DFT results

HSE03 predicts that BaAg2ZrTe4 (space group Cmm2) has a computed smallest direct gap of 2.070 eV.
PBE+D3(BJ) predicts that ZrPtS4 (space group P2/m) has a computed smallest direct gap of 0.804 eV.